DFT results

compound & system & functional & remark & zinc-67 quadrupolar coupling C_Q [MHz] \\
\hline
InGaZnO$_4$ with an amorphous structure & Zn atom (bonded to 4 O; 3.62 Å from the defect) at an O vacancy (charge 0; the missing O was bonded to 2 Ga and 2 Zn; nearest metals Ga at 1.4 Å, Zn at 1.6 Å, Zn at 2.3 Å, Ga at 2.4 Å and Zn at 3.5 Å) & LAK on r2SCAN geometries & such values missed their lab check; a learned potential made the glass & 17.1 \\